Formula	Symmetry	Case	Theory	Remark	Result
AlBNSb	P-6m2	on the lattice of AlBNAs	PBE+D3(BJ)	doubtful	lowest zone-center optical phonon frequency (negative if imaginary) -366.8 cm^-1
ordered W0.5Mo0.5	Cmme	+1.6% (001) biaxial strain	SevenNet-0 (machine-learned potential)	-	lowest zone-center optical phonon frequency (negative if imaginary) 61.45 cm^-1
In2FeAlO6	C2/m	-	SevenNet-0 (machine-learned potential)	-	lowest zone-center optical phonon frequency (negative if imaginary) -198.4 cm^-1
GaYN2	P3m1	-	SevenNet-0+D3(BJ) (machine-learned potential)	doubtful: it relaxed to a cell whose proportions differ from the given one's by over 8%	lowest zone-center optical phonon frequency (negative if imaginary) 121.1 cm^-1
CoPt2Ni9	P4/mmm	-	EAM (force field)	-	lowest zone-center optical phonon frequency (negative if imaginary) 79.19 cm^-1
InBr	Cmcm	-2% [100] uniaxial strain	DFT-LDA	-	lowest zone-center optical phonon frequency (negative if imaginary) 24.64 cm^-1
HfSi5C6	R3	-	PET-OMAD-S (machine-learned potential)	-	lowest zone-center optical phonon frequency (negative if imaginary) 132.1 cm^-1
GdYN2	P-6m2	at a pressure of 15 GPa	DFT (PBEsol)	-	lowest zone-center optical phonon frequency (negative if imaginary) -72.19 cm^-1
TiO2	P4_2/nmc	-	CHGNet 0.3.0 (machine-learned potential)	-	lowest zone-center optical phonon frequency (negative if imaginary) 134.1 cm^-1
AlInNSb	Pmm2	-	MACE-MPA-0 (machine-learned potential)	doubtful: it relaxed to a cell whose proportions differ from the given one's by over 8%	lowest zone-center optical phonon frequency (negative if imaginary) 75.94 cm^-1
ordered In0.5Ga0.5Sb	P3m1	-	DFT (PBEsol)	-	lowest zone-center optical phonon frequency (negative if imaginary) 30.77 cm^-1
CdZnSn4O10	Amm2	-	MACE-MPA-0 (machine-learned potential)	-	lowest zone-center optical phonon frequency (negative if imaginary) 67.22 cm^-1
CaTeO4	Cmcm	-	MACE-MPA-0 (machine-learned potential)	-	lowest zone-center optical phonon frequency (negative if imaginary) 46.23 cm^-1
AlCl3	-	2D sheet, under an in-plane biaxial strain of +2%	DFT (PBE)	-	lowest zone-center optical phonon frequency (negative if imaginary) 100.2 cm^-1
TiSi2O6	C2	-1.5% biaxial strain in the (001) plane	PET-MAD-S 1.6 (machine-learned potential)	-	lowest zone-center optical phonon frequency (negative if imaginary) 95.89 cm^-1
BaSnS2	P21/c	-1% uniaxial strain along [010]	DFT (PBEsol)	-	lowest zone-center optical phonon frequency (negative if imaginary) 25.00 cm^-1; average high-frequency dielectric constant 7.845; polarization-averaged long-wavelength refractive index 2.801
MgZn5Se3Te3	P3m1	sheared by +3.38% between the [11-20] and [0001] axes	CHGNet 0.3.0 (machine-learned potential)	-	lowest zone-center optical phonon frequency (negative if imaginary) 14.98 cm^-1
ScAu2	P6/mmm	at a pressure of 3 GPa	r2SCAN meta-GGA	-	lowest zone-center optical phonon frequency (negative if imaginary) 47.73 cm^-1
NbSe2	-	sheet	DFT-LDA	-	lowest zone-center optical phonon frequency (negative if imaginary) 130.3 cm^-1
InGaAl2P4	Pmm2	-	DFT (PBEsol)	-	lowest zone-center optical phonon frequency (negative if imaginary) 72.51 cm^-1; average high-frequency dielectric constant 9.576
Pb2NbSnO6	P4/mmm	-	MACE-MPA-0 (machine-learned potential)	-	lowest zone-center optical phonon frequency (negative if imaginary) -83.10 cm^-1
NaSn2	I4/mmm	at the lattice parameters of NaIn2	DFT (PBEsol)	-	lowest zone-center optical phonon frequency (negative if imaginary) 42.69 cm^-1
SiHfS4	Cmmm	-	PET-OMAD-S (machine-learned potential)	-	lowest zone-center optical phonon frequency (negative if imaginary) -27.66 cm^-1
Ba2SrPbO	P4/mmm	(001) biaxial strain, ε∥ = +3.6%, ε⊥ = 0	DFT (PBE)	-	lowest zone-center optical phonon frequency (negative if imaginary) 29.81 cm^-1